Calculated properties

Compound, System, Functional, Net spin on all the Al atoms [electrons], Net spin on all the Li atoms [electrons], Net spin on all the O atoms [electrons]
alpha-alumina, "lithium replacing aluminum, q = -1, S = 1/2, approximately C1 symmetry", DD-PBE0 on HSE06 geometries, -0.02, 0.00, 1.02